First-principles data

Crystal, Case, Method, Remark, Segregation energy from the film's middle (negative if favorable) [eV per Nb]
isolated slab with 6 metal-atom layers built from bulk P42/nmc ZrO2 in the (101) orientation, "1 Nb on Zr sites and 1 N on O sites per 45 Å² cell, outermost cation layer, unterminated, Miller indices referred to a 3.6 × 3.6 × 5.2 Å cell", r2SCAN on r2SCAN+rVV10 geometries, the same calculation in r2SCAN+rVV10 missed its lab check, -0.257